First-principles data

According to r²SCAN, cleavage through a sheet of Nb on Rh sites in the (111) plane of Rh in Fm-3m (4.0 Nb per nm² or 1 per 4 primitive cells of the plane, neutral cell, cut between atomic planes 2.19 Å apart) (remark: r2SCAN probably overstates the clean faces' magnetism) has a traction at a rigid opening displacement of 2.2 Å of 5.56 GPa.

According to r²SCAN, cleavage on the (001) plane of NbAs in I41md (NbAs-type structure, cut between atomic planes 1.97 Å apart, with Nb outermost on one side and As on the other) (remark: r2SCAN probably overstates the clean faces' magnetism) has a traction at a rigid opening displacement of 1.4 Å of 14.5 GPa, a traction at a rigid opening displacement of 1.9 Å of 7.45 GPa, a traction at a rigid opening displacement of 2.6 Å of 2.59 GPa and a traction at a rigid opening displacement of 3.6 Å of 0.64 GPa.

At the GGA-PBEsol level, (100) cleavage with Sn replacing Fe atoms at the fracture plane in Fe (iron) in Im3̄m, cubic (1 Sn per 4 primitive in-plane unit cells (planar density 3.22 × 10¹⁴ cm⁻²), electrically neutral cell, fracture plane between layers initially 1.39 Å apart) shows a traction at a rigid opening displacement of 2.2 Å of 8.04 GPa.

According to r²SCAN, brittle cleavage parallel to the (210) crystallographic plane of ZrC (zirconium monocarbide) in Fm3̄m, cubic (cleaved between atomic layers 1.05 Å apart, each surface terminated by both Zr and C) has a traction at a rigid opening displacement of 1.4 Å of 22.8 GPa, a traction at a rigid opening displacement of 1.9 Å of 13.5 GPa, a traction at a rigid opening displacement of 2.6 Å of 5.91 GPa and a traction at a rigid opening displacement of 3.6 Å of 1.69 GPa.

According to r²SCAN, brittle cleavage parallel to the (110) crystallographic plane of AlN (aluminum nitride) in F4̄3m, cubic (cleaved between atomic layers 1.54 Å apart, each surface terminated by both Al and N) has a traction at a rigid opening displacement of 1.05 Å of 33.0 GPa, a traction at a rigid opening displacement of 1.4 Å of 21.7 GPa, a traction at a rigid opening displacement of 1.9 Å of 10.5 GPa, a traction at a rigid opening displacement of 2.6 Å of 3.64 GPa and a traction at a rigid opening displacement of 3.6 Å of 0.83 GPa.